First-principles data

Si-for-Ni substitution in amorphous Ni60Nb40, site-averaged by PBEsol on r²SCAN geometries (remark: the same calculation in r2SCAN missed its lab check; a learned potential made the glass; only 2 sites gave a value; sites were chosen for an easy hop of the host's atom) -> vacancy-mechanism activation energy referenced to Ni self-diffusion, ΔE_m − E_b with E_b positive for attraction -0.14 eV
Bi-for-Ni substitution in amorphous Ni50Ta50, site-averaged by RPBE on r²SCAN geometries (remark: the same calculation in r2SCAN missed its lab check; a learned potential made the glass; some hops end in hardly any well; only 1 site gave a value; sites were chosen for an easy hop of the host's atom) -> vacancy-mechanism activation energy referenced to Ni self-diffusion, ΔE_m − E_b with E_b positive for attraction -0.10 eV
B-for-Ni substitution in amorphous Ni50Zr50, site-averaged by r2SCAN meta-GGA (remark: this method missed its lab check; a learned potential made the glass; only 2 sites gave a value; sites were chosen for an easy hop of the host's atom) -> vacancy-mechanism activation energy referenced to Ni self-diffusion, ΔE_m − E_b with E_b positive for attraction 0.53 eV